First-principles data

r2SCAN with HSE06 band edges predicts that the O self-interstitial (Oᵢ) in scheelite-type LaAsO₄ has a ZPL energy for hole capture by the -1 charge state of 3.53 eV and a dFC (hole capture, initial charge state -1) of 2.74 eV. HSE06 hybrid DFT gives the (110) surface of CsZn2HP2O8 (Cmce) (ending in O (out of PO) over O, P (out of PO) and O, from the bulk band edges) an IP of 8.64 eV. r2SCAN+rVV10 gives the (010) face of Ag₂TeS₃ (Cmc2₁) (top layer Ag₂S₂, then S, from the bulk band edges) an electron affinity (EA) of 4.48 eV. r2SCAN+rVV10 predicts that RbB₅O₆(OH)₄·2H₂O (Aea2) has a monolayer thickness t (top to bottom atomic plane) of 5.68 Å, an interlayer d-spacing of the bulk of 5.45 Å and a minimum interlayer atom–atom distance of 1.68 Å. HSE06 hybrid DFT gives the (001) face of MoK₂O₄ (C2/m) (top layer O, then O and K, from the bulk band edges) an electron affinity (EA) of 1.83 eV. r2SCAN meta-GGA gives the (101) face of TiCu₂Rb₂S₄ (P4₂/mcm) (top layer S, then S) a position of filled surface states above the valence band edge of 0.69 eV, an unoccupied surface-state depth (Ec − Ess) of 0.77 eV and an average surface stress (fxx + fyy)/2 (positive in tension) of 0.0 N/m. HSE06 hybrid DFT predicts that a pair made of substitutional Se and substitutional Te (SeSi–TeSi) in Si has a (2+/1+) defect level above the top of the valence band of 0.77 eV, a (2+/1+) defect level below the bottom of the conduction band of 0.37 eV, a (1+/0) defect level above the top of the valence band of 1.03 eV and a (1+/0) defect level below the bottom of the conduction band of 0.11 eV. HSE06 hybrid DFT gives the (110) face of spinel Fe₂MgO₄ (top layer half a layer of O, then half a layer of Fe, half a layer of O and MgFeO₂, from the bulk band edges) an electron affinity (EA) of 4.20 eV. r2SCAN meta-GGA predicts that the (110) face of VMg₂BiO₆ (Cmcm) (top layer MgO, then 2 O, from the bulk band edges) has an electron affinity (EA) of 2.82 eV. r2SCAN with HSE06 band edges gives a substitutional Tm impurity at the Ca site (TmCa) in Al₂Ca₃As₄ (C2/c) (Wyckoff position 4e at (0, 0.1, 0.25)) (remark: 4f levels left out) a (1+/0) defect level above the top of the valence band of 1.58 eV and a (1+/0) defect level below the bottom of the conduction band of 0.15 eV. r2SCAN meta-GGA gives the (001) face of Ru₄Nb₃Ta (P4/mmm) (top layer half a layer of Nb, then Ru) an average surface stress (fxx + fyy)/2 (positive in tension) of 2.6 N/m. r2SCAN+rVV10 predicts that a randomly substituted solid solution of Mo(S₀.₆₂₈₅Se₀.₃₇₁₅)₂ (R3m) has an alloy mixing energy E_mix of 2.2 meV/atom, a solid-solution interaction parameter W of 0.014 eV per shared site, a density of 5.65 g/cc and an excess volume relative to Vegard's law of 0.6 %. r2SCAN+rVV10 with HSE06 band edges gives Bi vacancy in Bi2TeS2 (R3m) (site 3a at 0 0 0.21) (remark: further charges may be stable) a (3+/1+) defect level above the top of the valence band of 0.15 eV, a (3+/1+) defect level below the bottom of the conduction band of 1.00 eV, a (1+/3-) defect level above the top of the valence band of 0.52 eV and a (1+/3-) defect level below the bottom of the conduction band of 0.64 eV. r2SCAN with HSE06 band edges gives interstitial Li in LiSbF6 (R-3) (remark: further charges may be stable) a (1+/0) defect level above the top of the valence band of 6.47 eV and a (1+/0) defect level below the bottom of the conduction band of 1.29 eV. r2SCAN meta-GGA gives diffusion of interstitial Ag in AlN (+1 charge state) a 2D migration barrier in the (0 0 1) plane of 0.91 eV and a migration barrier ΔEm in all three dimensions (upper limit) of 1.78 eV. DD-RSH-CAM predicts that a missing Zn atom (VZn) in ZnHgMg₂S₄ (I4̄2m) (remark: further charges may be stable) has a (4+/2+) defect level above the top of the valence band of 0.57 eV, a (4+/2+) defect level below the bottom of the conduction band of 2.95 eV, a (2+/0) defect level above the top of the valence band of 1.39 eV, a (2+/0) defect level below the bottom of the conduction band of 2.13 eV, a (0/2-) defect level above the top of the valence band of 1.94 eV and a (0/2-) defect level below the bottom of the conduction band of 1.58 eV. r2SCAN meta-GGA gives dilute-limit Pd incorporation in Ru₇W (P6̄m2) (remark: it replaces Ru) a solution energy referenced to the solute chemical potential at saturation of 0.38 eV and a volume change of 0.9 Å³ per solute atom. r2SCAN+U predicts that the (001) face of Y₂CoS₂O₁₄Te₂ (P1̄) (top layer half a layer of Co, then O) has an E_surf of 0.64 J m⁻². r2SCAN+rVV10 with HSE06 band edges gives a missing Te atom (VTe) in Hf₂TeS₆ (C2/m) (at the chemical potential limit most favorable to the defect) an energy of formation for net charge +2 with the electron chemical potential at the VBM of 0.67 eV, an energy of formation for net charge +1 with the electron chemical potential at the VBM of 2.05 eV, an energy of formation for net charge 0 with the electron chemical potential at the VBM of 1.99 eV, an energy of formation for net charge -1 with the electron chemical potential at the VBM of 3.22 eV, an energy of formation for net charge -2 with the electron chemical potential at the VBM of 3.58 eV and an energy of formation for net charge -3 with the electron chemical potential at the VBM of 5.11 eV. r2SCAN with HSE06 band edges predicts that a missing Ga atom (VGa) in Ga₃Sr₃SbSi₂O₁₄ (P321) has a (3+/2+) defect level above the top of the valence band of 0.81 eV, a (3+/2+) defect level below the bottom of the conduction band of 4.70 eV, a (2+/1+) defect level above the top of the valence band of 1.49 eV, a (2+/1+) defect level below the bottom of the conduction band of 4.02 eV, a (2-/3-) defect level above the top of the valence band of 2.95 eV and a (2-/3-) defect level below the bottom of the conduction band of 2.56 eV. r2SCAN+U gives the (100) face of RbVO₅P (P2₁2₁2₁) (top layer O, then 2 O) an E_surf of 0.47 J m⁻². HSE06 hybrid DFT predicts that interstitial H in BaTeS3 (Pnma) has a (1+/1-) defect level above the top of the valence band of 1.63 eV and a (1+/1-) defect level below the bottom of the conduction band of 1.05 eV. r2SCAN with HSE06 band edges predicts that a substitutional Cr impurity at the Sb site (CrSb) in Na₃SbO₃ (I4̄3m) has a number of singly occupied orbitals in the 0 charge state of 3 and a number of singly occupied orbitals in the -1 charge state of 2. r2SCAN meta-GGA predicts that a randomly substituted solid solution of Ni₃Si₀.₂₅Fe₀.₇₅ (Pm3̄m) has a heat of formation of -0.19 eV/atom.